Computed values

Calculations on BaMg2P2 [I4/mmm] with r²SCAN yield a computed minimum direct band gap of 1.63 eV.
With HSE, we obtain for NaMnF4 [C2/m] a computed minimum direct band gap of 4.45 eV and a density of 3.21 g cm⁻³.
With HSE06+D3, we obtain for ZrOSe [P-3m1] a computed minimum direct band gap of 2.02 eV and a density of 5.74 g cm⁻³.
Calculations on NaCaAs [P-62m] with HSE yield a computed minimum direct band gap of 1.66 eV.